Simulation summary

formula; space group; theory; result
tetragonal Ba₃IrO₅; P42₁2; DFT-r2SCAN; "volumetric mass density 6.92 g/cm3; energy above the lowest-energy combination of other phases -3 meV/atom; cohesive energy per atom 5.34 eV per atom"
triclinic Cs₄Cu₃AuTe₁₄Se₂; P1; r2SCAN+rVV10; "volumetric mass density 5.77 g/cm3; energy above the lowest-energy combination of other phases 27 meV/atom; cohesive energy per atom 2.92 eV per atom"
orthorhombic In₃WO₆; Amm2; DFT-r2SCAN; "volumetric mass density 6.44 g/cm3; energy above the lowest-energy combination of other phases 32 meV/atom; cohesive energy per atom 5.06 eV per atom; density of states at the Fermi level 0.03 per eV per atom"
rhombohedral Bi₃HfIr₄O₁₄; R3̄m; DFT-r2SCAN; "volumetric mass density 11.19 g/cm3; energy above the lowest-energy combination of other phases 49 meV/atom; cohesive energy per atom 5.10 eV per atom; density of states at the Fermi level 0.35 per eV per atom"
triclinic Cs₄₀Na₁₀CrAg₉Bi₂₀; P1̄; DFT-r2SCAN; "volumetric mass density 4.69 g/cm3; energy above the lowest-energy combination of other phases 17 meV/atom; cohesive energy per atom 1.87 eV per atom"
cubic Ti₃CrC₄; Pm3̄m; DFT-r2SCAN; "volumetric mass density 5.15 g/cm3; energy above the lowest-energy combination of other phases 78 meV/atom; cohesive energy per atom 6.66 eV per atom; density of states at the Fermi level 0.73 per eV per atom"
Sr5GeAs2; P21/c; DFT-r2SCAN; "volumetric mass density 4.07 g/cm3; energy above the lowest-energy combination of other phases 17 meV/atom; cohesive energy per atom 3.39 eV per atom"
monoclinic Ag₂Ta₂Se₅; P2₁/m; r2SCAN+rVV10; "volumetric mass density 7.91 g/cm3; energy above the lowest-energy combination of other phases 28 meV/atom; cohesive energy per atom 4.70 eV per atom"